Simulation summary

We ran r2SCAN+U on CoMgY2O6 (space group R-3) and found that its calculated density is 5.57 g/cm^3.